Calculated properties

PET-OMat-S (machine-learned potential) predicts that ZrNiSi$_{4}$ [R$\bar{3}$m] has a lowest zone-center optical phonon frequency (negative if imaginary) of 125.4 cm^-1.

PBE predicts that NiFe [C2/m] (uniaxial strain ∥ [001]: -1.6%) has a longest Ni–X distance (X = first-shell neighbor) of 2.588 Å and an average transverse strain of 0.489 %.